Calculated properties

compound  symmetry  theory  E_form [eV per atom]
Tb2Ir2Hg  Immm  DFT (r2SCAN)  -0.78
tetragonal HgCs₂GeTe₄  I-42m  HSEsol  -0.64
orthorhombic lanthanum tantalum nitride (LaTa₂N₄)  Cmcm  DFT (r2SCAN)  -1.47
tetragonal strontium ruthenium arsenide (SrRu₂As₂)  I4/mmm  DFT (r2SCAN)  -0.77